Computed values

Calculations on Y2ScRh3Ni3In3 (Imm2) (+1% biaxial strain in the (010) plane, other dimensions held) with r2SCAN (remark: without LO-TO splitting) yield a maximum zone-center phonon frequency (no LO-TO splitting) of 226 cm-1.
With PET-OMat-S (machine-learned potential), we obtain for WSi₂C₃ (Imm2) (uniaxial strain ε = -0.75% along [001]) (remark: without LO-TO splitting) a maximum zone-center phonon frequency (no LO-TO splitting) of 748 cm-1.